Computed values

1. WTeSe (P6₃mc): rev-vdW-DF2 ΔE_mix vs. P63/mmc WTe₂ and P63/mmc WSe₂ 29.04 meV atom⁻¹